Calculated properties

| crystal | experimental value | method | remark | result |
|---|---|---|---|---|
| tetragonal InGaSb2(112) [zincblende (110)] contacted by orthorhombic Ni2Ge(001) | - | r2SCAN+rVV10 with HSE06 band edges | this method failed a lab check: a barrier's change between two metals on one substrate | Schottky barrier height for electrons -0.15 eV; Schottky barrier height for holes 0.27 eV |
| GaN(0001) with a VNi3 overlayer | - | r2SCAN with HSE06 band edges | this method failed its lab check | Schottky barrier height for electrons 0.74 eV; Schottky barrier height for holes 2.41 eV |
| Cr(110)–PbF2(111) (fluorite structure) interface | - | r2SCAN+rVV10 with HSE06 band edges | - | Schottky barrier height for electrons 2.29 eV |
| amorphous Nb0.8Mg0.2O1.89N0.21 on 4H-SiC | - | r2SCAN with hybrid band edges | a learned potential made the glass; this method failed a lab check: barrier for electrons | electron barrier height -0.226 eV |
| CdZnTe2(001) with a TaNi2Ga overlayer | - | r2SCAN with HSE06 band edges | this method failed its lab check | Schottky barrier height for electrons 0.84 eV; Schottky barrier height for holes 0.64 eV |
| a-Hf0.9P0.1O2.05/monolayer MoS2 interface | - | r2SCAN with hybrid band edges | a learned potential made the glass; this method failed its lab check | electron barrier height 2.424 eV; hole barrier height 1.885 eV |
| cubic CdTe(111)B contacted by hexagonal Co(0001) | Co on CdTe: Schottky barrier for electrons 0.7 eV (single crystal, n-type, chemically etched (Br in methanol) surface, approximate, I-V) | r2SCAN+rVV10 with HSE06 band edges | this method failed a lab check: a barrier's change between two metals on one substrate | Schottky barrier height for electrons 0.38 eV; Schottky barrier height for holes 0.91 eV |
| AlN(000-1) with a VPt overlayer | - | r2SCAN with HSE06 band edges | this method failed its lab check | Schottky barrier height for electrons 2.17 eV; Schottky barrier height for holes 3.44 eV |